Calculated properties

* single-layer NbOI₂ sheet with the NbOI₂-type lattice, +2% strain on the halogen-bridged axis, other lattice vector held, relaxed from a polar initial guess: PBEsol (remark: the same calculation in r2SCAN+rVV10 missed its lab check) polar displacement of the metal sublattice along the M–O chain axis 0.032 Å
* single layer of NbOI₂-type TiOF₂, polar initial guess, then relaxed: r2SCAN (remark: the same calculation in r2SCAN+rVV10 missed its lab check; the polar form is unstable; another form is lower than the polar one) polar displacement of the metal sublattice along the M–O chain axis 0.191 Å
* single layer of NbOI₂-type HfOCl₂, polar initial guess, then relaxed: LDA (remark: the same calculation in r2SCAN+rVV10 missed its lab check; it has no polar well) polar displacement of the metal sublattice along the M–O chain axis 0.000 Å